First-principles data

Formula & System & Theory & Remark & ¹⁷O C_Q [MHz] \\
\hline
amorphous InGaZnO4 (cooled at 270 K/ps) & O atom (bonded to 1 In, 1 Ga and 2 Zn; 2.82 Å from the defect) at an O vacancy holding two H (charge +2; as one H on metal and a hydroxyl; the missing O was bonded to 2 In and 2 Zn; nearest metals Zn at 1.7 Å, Zn at 1.9 Å, In at 2.9 Å, In at 3.4 Å and Ga at 3.5 Å) & HSE06 on r2SCAN geometries & such values missed their lab check; a learned potential made the glass; includes a lasting rearrangement of the glass & 1.33 \\